Computed values

According to r²SCAN, Ca3NSb (P6_3/mmc, hexagonal) has a heavier-carrier mean m* of 0.46 mₑ.
At the r²SCAN+rVV10 level, CsI3Mg (P6_3/mmc, hexagonal) shows a heavier-carrier mean m* of 1.04 mₑ and a ratio of the larger to the smaller of the average electron and hole effective masses of 1.93.
At the r²SCAN+rVV10 level, ordered Sn0.5Ge0.5Se (Pmc2_1, orthorhombic) shows a heavier-carrier mean m* of 0.53 mₑ.
At the r²SCAN level, Al5CuSe8 (F-43m, cubic) shows a heavier-carrier mean m* of 1.13 mₑ.